{"formula": "Co₄Ir₅", "sg": "Immm", "xc": "r²SCAN with spin–orbit coupling", "magnetic anisotropy constant [MJ/m³]": 1.14, "magnetic anisotropy energy [meV per magnetic atom]": 0.21}
{"formula": "AgIn₃As₂S₂", "sg": "P-4m2", "xc": "HSE06 with spin–orbit coupling", "undoped conductivity over relaxation time (600 K) [×10¹⁸ per Ω m s]": 0.0052, "undoped conductivity over relaxation time (900 K) [×10¹⁸ per Ω m s]": 0.089}
{"formula": "Ge2As2Se5", "sg": "P-3m1", "xc": "HSE06 with spin–orbit coupling", "undoped carriers of each sign (300 K) [per cm³]": 5.5e+13}
{"formula": "TiV₂Au", "sg": "P4₂/mmc", "xc": "DFT (r2SCAN)", "field gradient Vzz (Au) [×10²¹ V/m²]": -2.72, "field gradient's asymmetry (Au)": 0.71, "quadrupole coupling size (Au) [MHz]": 36.0, "highest NQR line (Au) [MHz]": 19.4}
{"formula": "BaAl₄O₇", "sg": "Pnma", "case": "Oᵢ, in the growth that favours it most", "xc": "r²SCAN with HSE06 band edges", "remark": "further charges may be stable", "formation energy with Fermi level at valence band top (charge +1) [eV]": 1.10}
{"formula": "VTe₂", "sg": "P6₃/mmc", "xc": "r²SCAN+rVV10", "resistivity times mean free path along worst axis [×10⁻¹⁶ Ω m²]": 87.0, "spin polarisation of current [%]": -30}
{"formula": "NiPd₁₄Au", "sg": "Amm2", "xc": "DFT (r2SCAN)", "mean Bader charge (Ni) [e]": 0.48, "mean Bader charge (Pd) [e]": -0.02, "mean Bader charge (Au) [e]": -0.22}
{"formula": "galena (PbS)", "case": "Pb(S)", "xc": "hybrid DFT (HSE06)", "transition level above valence band (+4/0) [eV]": 0.38, "transition level below conduction band (+4/0) [eV]": 0.42, "transition level above valence band (0/-1) [eV]": 0.46, "transition level below conduction band (0/-1) [eV]": 0.35}
{"formula": "Y (0001)/monolayer SnSe junction", "xc": "r²SCAN+rVV10", "remark": "the sheet didn't stay whole", "spacing [Å]": 2.031}
{"formula": "ScIrSi2", "sg": "Pnma", "xc": "DFT (r2SCAN)", "quadrupole coupling size (Ir) [MHz]": 267, "highest NQR line (Ir) [MHz]": 138}
{"formula": "Li", "sg": "Im-3m", "measured": "shear modulus 4.2 GPa (β (bcc, A2)), Young's modulus 11.47 GPa (bcc, 83 K), Poisson's ratio 0.3734 (298 K, quasi-isotropic), C11 13.5 GPa (cubic, single crystal, 298 K, adiabatic), C12 11.44 GPa (bcc, single crystal, 298 K)", "xc": "AM05", "isotropic shear modulus [GPa]": 4.35, "isotropic Young's modulus [GPa]": 11.8, "isotropic Poisson's ratio": 0.353, "elastic constant C11 [GPa]": 14.4, "elastic constant C12 [GPa]": 12.8, "elastic constant C13 [GPa]": 12.8}
{"formula": "InGaN₂", "sg": "Pmc2₁", "case": "Mg(In), in equilibrium with the phases into which the crystal would decompose", "xc": "r²SCAN with HSE06 band edges", "formation energy with Fermi level in mid gap [eV]": 1.07}
{"formula": "In₀.₂₅Al₀.₅Ga₀.₂₅N/In₀.₁₂₅Al₀.₇₅Ga₀.₁₂₅N interface, pseudomorphic on GaN(0001)", "xc": "HSE06 with spin–orbit coupling", "remark": "this method failed a lab check: barrier for holes", "hole barrier from the first layer into the second [eV]": 0.306}
{"formula": "Ge-Sb-Te-Se glass (25 at.% Sb, 18 at.% Te and 13 at.% Se, balance Ge)", "xc": "r²SCAN with HSE06's shift", "remark": "a learned potential made the glass; this method failed a lab check: Tauc gap, between like materials", "theoretical Tauc gap [eV]": 0.363}
{"formula": "Ca₅Ir₂Bi", "sg": "I4/mcm", "case": "193Ir Mössbauer effect", "xc": "DFT (r2SCAN)", "quadrupole splitting (Ir) [mm/s]": 1.03, "field gradient Vzz (Ir) [×10²¹ V/m²]": 6.18, "field gradient's asymmetry (Ir)": 0.73}
{"formula": "ZrMo₂O₈", "sg": "C2/m", "case": "Nb(Mo), in the growth that favours it most", "xc": "r²SCAN+rVV10 with HSE06 band edges", "formation energy with Fermi level at valence band top (charge +3) [eV]": -0.78, "formation energy with Fermi level at valence band top (charge +2) [eV]": -0.33, "formation energy with Fermi level at valence band top (charge 0) [eV]": 2.61, "formation energy with Fermi level at valence band top (charge -1) [eV]": 3.71}
{"formula": "Mn₃FePt₁₂", "sg": "P4/mmm", "xc": "r²SCAN with spin–orbit coupling", "orbital moments (spins along c, Fe) [μB]": 0.067, "orbital moments (spins along a, Fe) [μB]": 0.060}
{"formula": "hexagonal InN (10-10) covered by orthorhombic Si₂N₂O (100)", "xc": "r²SCAN+rVV10", "work of separation [J/m²]": 2.34, "interface dipole [eV]": 0.66}
{"formula": "TiFe₂Ni", "sg": "P4/mmm", "xc": "r²SCAN with spin–orbit coupling", "magnetic anisotropy constant [MJ/m³]": -0.26, "magnetic anisotropy energy [meV per magnetic atom]": -0.040}
{"formula": "Ba₂Ag₃Zn₄Sn", "sg": "P-4m2", "xc": "DFT (r2SCAN)", "universal anisotropy index": 0.83}
{"formula": "Ba₅Nb₂O₁₀", "sg": "Cmc2₁", "case": "hole carriers", "xc": "HSE06 with spin–orbit coupling", "remark": "The holes are so heavy that they may hop rather than move in bands, which the calculation assumes", "Seebeck coefficient at 900 K (doping 1e+18 per cm³) [μV/K]": 885, "Seebeck coefficient at 900 K (doping 1e+19 per cm³) [μV/K]": 686, "Seebeck coefficient at 900 K (doping 1e+20 per cm³) [μV/K]": 488, "Seebeck coefficient at 900 K (doping 1e+21 per cm³) [μV/K]": 290}
{"formula": "SrZn₂(AsO₄)₂", "sg": "P2₁/c", "case": "Mn(Zn), site 4e at 0.43 0.07 0.72, in the growth that favours it most", "xc": "r²SCAN with HSE06 band edges", "remark": "further charges may be stable", "formation energy with Fermi level in mid gap [eV]": 0.45}
{"formula": "trigonal GeO₂ (10-11) covered by hexagonal In₂Se₃ (10-10)", "xc": "r²SCAN+rVV10", "work of separation [J/m²]": 0.57, "interface dipole [eV]": -0.17}
{"formula": "BaIr₂As₂", "sg": "C2/c", "xc": "DFT (r2SCAN)", "quadrupole coupling size (Ir) [MHz]": 276, "highest NQR line (Ir) [MHz]": 157}